Task: estimate the r2SCAN+rVV10 result for Be₃TeSe₂ (Cmc2₁, No. 36).
Answer: density 4.61 g/cm³, energy above competing phases 31 meV/atom and cohesive energy 4.01 eV/atom

Q: What does rev-vdW-DF2 give for Sb₇Te₁₃ (P3̄m1, No. 164)?
A: The density is 6.39 g/cm³, the energy above competing phases is 54 meV/atom and the states at Fermi level is 0.38 per eV per atom.

Task: estimate the r²SCAN result for TlPdTe (Pnma, No. 62).
Answer: density 9.65 g/cm³, energy above competing phases 82 meV/atom, cohesive energy 3.11 eV/atom and states at Fermi level 0.56 per eV per atom

Q: What does r2SCAN+rVV10 give for Rb₂Tl₂HgMn₅Te₈ (Pba2, No. 32)?
A: The density is 5.97 g/cm³, the energy above competing phases is 12 meV/atom and the cohesive energy is 3.12 eV/atom.

Task: estimate the r²SCAN result for IrAlGe (F4̄3m, No. 216).
Answer: density 9.65 g/cm³, energy above competing phases 187 meV/atom, cohesive energy 5.37 eV/atom and states at Fermi level 0.51 per eV per atom

Task: estimate the r²SCAN result for theta-Al₂O₃.
Answer: density 3.62 g/cm³, energy above competing phases 21 meV/atom and cohesive energy 6.43 eV/atom
As measured, it has a density of 3600 kg/m³ (θ, approximate value). As measured, Al2O3 (phase not stated) has a cohesive energy of 3077 kJ/mol (298 K, atomisation enthalpy at 25 C, from thermochemical cycle).

Task: estimate the r2SCAN+rVV10 result for NdTh₄As₅ (I4/m, No. 87).
Answer: density 8.91 g/cm³, energy above competing phases -1 meV/atom and states at Fermi level 0.54 per eV per atom

Task: estimate the r2SCAN+rVV10 result for CH₂O₂F₂·HF (P1̄, No. 2).
Answer: density 2.16 g/cm³ and cohesive energy 4.06 eV/atom

Task: estimate the r²SCAN result for HfZr₂TiPt₄ (Pmm2, No. 25).
Answer: density 13.45 g/cm³, energy above competing phases 28 meV/atom, cohesive energy 6.78 eV/atom and states at Fermi level 0.39 per eV per atom

Q: What does r2SCAN+rVV10 give for MgGa2GeSb4 (I-4)?
A: The density is 5.05 g/cm³, the energy above competing phases is 72 meV/atom and the cohesive energy is 3.02 eV/atom.

Q: What does r²SCAN give for LiSc₂O₃ (P6₃/mmc, No. 194)?
A: The density is 3.78 g/cm³, the energy above competing phases is 159 meV/atom, the cohesive energy is 6.10 eV/atom and the states at Fermi level is 0.19 per eV per atom.

Task: estimate the r2SCAN+U result for PrMoO₃ (Pnma, No. 62).
Answer: density 7.11 g/cm³ and energy above competing phases -64 meV/atom

Q: What does r2SCAN+rVV10 give for GeS₂ (Pmc2₁, No. 26)?
A: The density is 3.29 g/cm³, the energy above competing phases is 34 meV/atom and the cohesive energy is 3.77 eV/atom.
In experiments on GeS2 (orthorhombic, Fdd2), the density is 2.94 g/cm³ (287 K). In experiments on GeS2 (phase not stated), the cohesive energy is 3.63 eV per atom (heats of formation).

Task: estimate the r²SCAN result for Sn3RuS4 (P63mc).
Answer: density 4.78 g/cm³ and cohesive energy 3.98 eV/atom

Task: estimate the r²SCAN result for Si₆As (Pnma, No. 62).
Answer: density 2.84 g/cm³, cohesive energy 4.32 eV/atom and states at Fermi level 0.326 per eV per atom

Q: What does r²SCAN give for pyrite-type GeN₂?
A: The density is 6.53 g/cm³, the energy above competing phases is 325 meV/atom and the cohesive energy is 4.29 eV/atom.

Q: What does r²SCAN give for rocksalt LaO (Fm3̄m, No. 225)?
A: The density is 7.50 g/cm³, the energy above competing phases is 13 meV/atom and the states at Fermi level is 0.51 per eV per atom.

Q: What does r²SCAN give for DyZnGa (Pnma)?
A: The density is 8.38 g/cm³, the energy above competing phases is 29 meV/atom and the states at Fermi level is 0.36 per eV per atom.

Task: estimate the r²SCAN result for CaLaAs₂ (P6₃/mmc, No. 194).
Answer: density 4.83 g/cm³, energy above competing phases 61 meV/atom and cohesive energy 4.44 eV/atom

Q: What does r2SCAN+rVV10 give for Nd(NO₃)(OH)₂ (P1̄, No. 2)?
A: The density is 4.21 g/cm³ and the energy above competing phases is 7 meV/atom.

Q: What does r2SCAN+U give for TlYNi₂O₇ (Imma, No. 74)?
A: The density is 7.36 g/cm³ and the energy above competing phases is 78 meV/atom.

Q: What does r²SCAN give for TlInS₂-III?
A: The density is 6.59 g/cm³, the energy above competing phases is -21 meV/atom and the cohesive energy is 3.30 eV/atom.

Task: estimate the r²SCAN result for Ca₂Al₃Zr₁₆N₂₁ (R3m, No. 160).
Answer: density 6.27 g/cm³, energy above competing phases 34 meV/atom, cohesive energy 6.76 eV/atom and states at Fermi level 0.25 per eV per atom

Task: estimate the r²SCAN result for Zr4Ti4Re (R3).
Answer: density 7.00 g/cm³, energy above competing phases 74 meV/atom, cohesive energy 5.50 eV/atom and states at Fermi level 1.06 per eV per atom

Q: What does r²SCAN give for YAu₂Al₂ (P4/nmm, No. 129)?
A: The density is 9.18 g/cm³, the energy above competing phases is -27 meV/atom, the cohesive energy is 4.41 eV/atom and the states at Fermi level is 0.40 per eV per atom.

Task: estimate the rev-vdW-DF2 result for HfSe₅ (Pmmn, No. 59).
Answer: density 5.90 g/cm³, energy above competing phases 26 meV/atom and states at Fermi level 0.00 per eV per atom

Task: estimate the r²SCAN result for Sc₃P₂S (P6₃/mmc, No. 194).
Answer: density 3.41 g/cm³, energy above competing phases 15 meV/atom, cohesive energy 5.52 eV/atom and states at Fermi level 0.24 per eV per atom

Task: estimate the r2SCAN+rVV10 result for Ag₄Pd₄Au₂Po₄Te₇ (R3̄m, No. 166).
Answer: density 9.69 g/cm³, energy above competing phases 79 meV/atom, cohesive energy 3.25 eV/atom and states at Fermi level 0.56 per eV per atom

Q: What does r2SCAN+D4 give for molybdenite (MoS₂) (P6₃/mmc, No. 194)?
A: The density is 4.84 g/cm³ and the energy above competing phases is -251 meV/atom.
Experiment gives it a density of 5060 kg/m³ (hexagonal, 298 K).

Q: What does r²SCAN give for LaGaN2 (Pna21)?
A: The density is 6.25 g/cm³, the energy above competing phases is 119 meV/atom and the cohesive energy is 5.08 eV/atom.

Q: What does r2SCAN+U give for CrMoF6 (R-3)?
A: The density is 4.23 g/cm³ and the energy above competing phases is -6 meV/atom.

Q: What does r²SCAN give for LiPt2 (R-3m)?
A: The density is 15.24 g/cm³, the energy above competing phases is 143 meV/atom, the cohesive energy is 4.70 eV/atom and the states at Fermi level is 0.46 per eV per atom.